DFT results

(111)-oriented TiN with one NH on every N site of the next growth layer, surface N atom (bonded to 3 Ti, and to C of the adsorbate; 0.2 Å above the adsorbate-free surface's top heavy atom) beside intact adsorbed CO, coverage 1.08 per nm²; r2SCAN+rVV10 (remark: an idealized termination; a bond of the surface opens); length of the shortest nitrogen–titanium bond 2.18 Å; largest bonded N–Ti distance 2.22 Å; N–C bond length to the adsorbate 1.21 Å